Computed values

r²SCAN predicts that Cs<sub>2</sub>LiOsO<sub>6</sub> (space group No. 8) has a calculated band gap of 1.6 eV.